formula	space group	case	method	remark	result
interstitial Zn in phosphosilicate glass, one P to every eight Si	-	charge 0, mean over cells' lowest sites	r²SCAN	the glass is a bond-switching model	Bader charge on the Zn atom 0.94 e; net spin moment 0 Bohr magnetons
diamond-cubic Ge	Fd-3m	interstitial Li, charge +1, no free-carrier scattering, 1e20 defects/cm³	HSE06 (partly with r²SCAN force constants) + T-matrix and Boltzmann transport	the same calculation in r2SCAN missed its lab check on dopants that give free carriers	LTC at 300 K with the defect modelled as massless and altering only the interatomic force constants 60.0 W m⁻¹ K⁻¹